Calculated properties

compound & case & method & remark & result \\
\hline
a 5-atom Ni cluster on bare TiC(100) & lowest heaped or upright form & r2SCAN+rVV10 & - & shortest Ni-Ni internuclear distance in the cluster 2.33 Å; d$_{min}$ to surface C 1.83 Å; q$_B$(cluster) 0.02 e; cluster net spin magnetic moment from Hirshfeld analysis 2.3 μB; cluster adhesion energy referenced to the unrelaxed gas-phase cluster in its supported shape (positive means bound) 9.16 eV \\
decomposition of surface-bound IrF$_6$ to surface-bound IrF$_5$ and F on Ir(111) with 7.8 coadsorbed O atoms per nm² & supercell area of 1.03 nm² & optB88-vdW//rev-vdW-DF2 & the same calculation in rev-vdW-DF2 missed its lab check on clean surfaces' barriers & reaction barrier measured from the adsorbed reactant 1.13 eV; E$_{TS}$ − E(gas-phase reactant) -0.58 eV; change in apparent activation energy relative to the clean surface, both measured from the gas phase 1.76 eV \\
initially adsorbate-free p(2×2) asymmetric-dimer Si(100) slab with Cl added at an areal density of 10.2 nm⁻² & one impact of a neutral 5 eV H atom, vertical incidence, aimed 0.1 Å from the highest Si, line passing 1.85 Å from an Cl at z = +1.0 Å and 0.10 Å from an Si at z = 0 (z up from the top), slab 0 K, depth below the host's top atom, negative above & r2SCAN molecular dynamics & one trajectory, not a mean & depth of the projectile at t = 13.1 fs -1.84 Å; depth of the projectile at t = 15.3 fs -2.44 Å; depth of the projectile at t = 17.5 fs -3.03 Å \\
B diffusion along the coherent interface of W(001) with TiN(001) & 1:1 surface unit cells, twist angle 0°, in-plane strain in TiN of 5.9% and 5.9% & PBEsol & the same calculation in r2SCAN missed its lab check; an idealized interface & activation energy for diffusion along [010] (including any defect formation energy) 2.24 eV; activation energy for diffusion along [$\bar{1}$00] (including any defect formation energy) 2.24 eV; minimum activation energy over directions, referenced to bulk diffusion 0.64 eV; Q$_{gb}$ − Q$_v$ + E$_{seg}$ (minimum over directions, E$_{seg}$ < 0 for segregation) -0.93 eV \\